Simulation summary

When a 2D sheet of BiGeInTe4 (uniaxially strained by -1.2% along a shortest lattice vector) is calculated with DFT (PBE) (remark: doubtful: the cells may differ in a second way, such as a distortion that only some of them made, so their differences needn't come from the stated change), the average distance from each atom to its closest neighbor is 2.940 Å, the geometric thickness (center to center of the outermost atoms) is 11.08 Å, the smallest first-neighbour distance of germanium is 2.842 Å, the maximum first-shell Ge–neighbour separation r_max is 2.872 Å and the transverse in-plane strain ε_trans is 1.510 %.

We ran DFT (PBEsol) on anatase HfO2 ([110], [001] shear strain component = +3.6%) and found that its average distance from each atom to its closest neighbor is 2.047 Å, its smallest first-neighbour distance of oxygen is 2.047 Å and its maximum first-shell O–neighbour separation r_max is 2.117 Å.

When O5TiW (#38) (uniaxial strain ∥ [001]: +4.5%, transverse dimensions constant) is calculated with DFT (PBE), the average distance from each atom to its closest neighbor is 1.893 Å, the smallest first-neighbour distance of oxygen is 1.803 Å and the maximum first-shell O–neighbour separation r_max is 2.122 Å.

When Ag6Se5Te (#156) (-4.5% (0001) biaxial strain, out-of-plane dimension fixed) is calculated with DFT (PBE), the average distance from each atom to its closest neighbor is 2.533 Å, the smallest first-neighbour distance of silver is 2.550 Å and the maximum first-shell Ag–neighbour separation r_max is 2.718 Å.

We ran rev-vdW-DF2 on HfS2Se2Sn (#156) (+2% (0001) biaxial strain, out-of-plane dimension fixed) and found that its average distance from each atom to its closest neighbor is 2.655 Å, its smallest first-neighbour distance of selenium is 2.684 Å and its maximum first-shell Se–neighbour separation r_max is 2.687 Å.

When a sheet of TaMoO4 (+0.75% biaxial strain in its plane) is calculated with DFT (PBEsol), the average distance from each atom to its closest neighbor is 2.045 Å, the geometric thickness (center to center of the outermost atoms) is 2.372 Å, the smallest first-neighbour distance of oxygen is 2.044 Å and the maximum first-shell O–neighbour separation r_max is 2.070 Å.

When beta-O8P2Pb3 (#166) (+3% (11-20) biaxial strain, out-of-plane dimension fixed) is calculated with rev-vdW-DF2, the average distance from each atom to its closest neighbor is 1.759 Å, the smallest first-neighbour distance of lead is 2.344 Å and the maximum first-shell Pb–neighbour separation r_max is 2.650 Å.

When HfO8Ti2V (#3) (+1.6% (010) biaxial strain, out-of-plane dimension fixed) is calculated with DFT (PBEsol), the average distance from each atom to its closest neighbor is 1.893 Å, the smallest first-neighbour distance of titanium is 1.873 Å and the maximum first-shell Ti–neighbour separation r_max is 2.139 Å.